DFT results

Zr₂TiCo₃Cu₆ [Fmmm] / DFT-LDA (remark: doubtful: it includes the strain energy of another functional's geometry) / enthalpy of mixing ΔH_mix from the I4/mmm end members ZrCoCu₂ and TiCoCu₂: 9.212 meV/atom